compound  space group  system  theory  result
α-Al$_2$O$_3$  #167  $\mathrm{C_{Al}}$–$\mathrm{v_{Al}}$ pair, charge -3, C3 symmetry  RPBE at r2SCAN's lattice  mean distance from C to 3 O neighbours (for the defect's C) 1.391 Å
low quartz (SiO$_2$)  -  $\mathrm{C_{Si}}$–$\mathrm{S_{O}}$ pair, charge 0, C1 symmetry  r²SCAN  mean distance from C to 3 O neighbours (for the defect's C) 1.384 Å; net spin moment 0 μB